Tl2CdGeBr6 in R3 / r²SCAN+rVV10 / ab-plane effective electron mass: 0.38 mₑ / electron effective mass along c: 0.36 mₑ
Cs6SBr4 in R-3c / r²SCAN+rVV10 / energy above hull (E_hull): 66 meV/atom / E_coh per atom: 3.02 eV atom⁻¹ / density: 3.89 g/cm3
HfSc2Cs2Se6 in #12 / hybrid DFT (HSE06) / calculated VBM–CBM gap: 2.00 eV
Cu3Mg3Y in #176 / DFT (r2SCAN) / partial DOS of Y 4d states at EF per eV and Y atom: 1.03 / partial DOS of Cu 3d states at EF per eV and Cu atom: 0.063
KTlCoCl4 in P21/m / r²SCAN+U+rVV10 / principal component of the electric field gradient at the cobalt site: 1.08 ×10²¹ V/m² / asymmetry parameter of the electric field gradient at Co: 0.30 / magnitude of CQ(Co): 11.0 MHz / highest nuclear quadrupole resonance frequency of cobalt: 2.33 MHz
BaCaPd in Pmma / r²SCAN+rVV10 / ε2^inter(0.5 eV): 60 / ε2^inter(0.75 eV): 42 / ε2^inter(1 eV): 30 / ε2^inter(1.25 eV): 25 / ε2^inter(1.5 eV): 17 / ε2^inter(2 eV): 9.6
SnInAu in #216 / DFT (r2SCAN) / wavelength of the reflectance dip: 440 nm / dip reflectance: 62 %
Ba3YbNb2O9 in P-3m1 / DFT (r2SCAN) / 5p-projected electron count per Ba site in the occupied bands: 5.9 / barium 5p band centre (filled states only, Fermi level at zero): -14.02 eV / 5d-projected electron count per Yb site in the occupied bands: 1.1 / ytterbium 5d band centre (filled states only, Fermi level at zero): -5.56 eV / 4f-projected electron count per Yb site in the occupied bands: 13.4 / ytterbium 4f band centre (filled states only, Fermi level at zero): -0.90 eV
CuPt2Mn in #123 / DFT (r2SCAN) / enthalpy of formation: -0.47 eV atom⁻¹
Rb3UNp2Se6 in C2/m / r²SCAN+rVV10 / cell volume per atom: 32.0 Å³ per atom
Y3SnC in Pm-3m / DFT (r2SCAN) / bare intraband plasma frequency ħω_p: 3.14 eV / lowest bulk plasmon energy: 10.20 eV / interband absorption edge: 0.61 eV / percentage of solar radiation absorbed by an opaque slab: 56 % / fraction of daylight transmitted by a 10-nm-thick film: 32 % / avg. Im ε_inter for λ from 800 to 2500 nm: 11
Sn4CuRh3Ca2 in #115 / DFT (r2SCAN) / cell volume per atom: 21.4 Å³ per atom
Ga3Au4La2Sb in #115 / DFT (r2SCAN) / partial DOS of La 5d states at EF per eV and La atom: 0.70 / partial DOS of La 4f states at EF per eV and La atom: 0.10 / partial DOS of Au 5d states at EF per eV and Au atom: 0.11 / partial DOS of Ga 4s states at EF per eV and Ga atom: 0.073 / partial DOS of Ga 4p states at EF per eV and Ga atom: 0.41 / partial DOS of Sb 5s states at EF per eV and Sb atom: 0.050
AlNi3Y2Si4 in #115 / DFT (r2SCAN) / bulk modulus B0: 138 GPa
Hg2CaRb2Se4 in #12 / r²SCAN+rVV10 / calculated direct band gap with SOC: 1.11 eV
Mo2VS4 in #15 / DFT (r2SCAN) / enthalpy of formation: -1.00 eV atom⁻¹